formula & system & theory & remark & initial-state O 1s core-level binding energy shift relative to the O average in the defect-free film [eV] & initial-state oxygen 1s core-electron binding energy minus that of the same atom without the defect [eV] \\
\hline
low-density amorphous InGaZnO$_{4}$ (4.75 g/cm³) & O atom (bonded to 1 In, 1 Ga and 1 Zn; 3.51 Å from the defect) at interstitial H (charge -1; as H on metal; nearest metals Ga at 1.6 Å, In at 2.9 Å, Zn at 2.9 Å, In at 3.1 Å and Zn at 3.1 Å) & r2SCAN & not checked against measurements; a learned potential made the glass; the structure isn't a minimum in HSE06; usually not the lowest form at this charge; includes a lasting rearrangement of the glass; without the cell's charged background, about 0.2 eV higher per unit of positive charge; with the core hole its sign may differ & -0.24 & 0.03 \\